Q: What does r2SCAN give for UPa3Cs2O12 (space group #166)?
A: The g(EF) is 0.53 per eV per atom.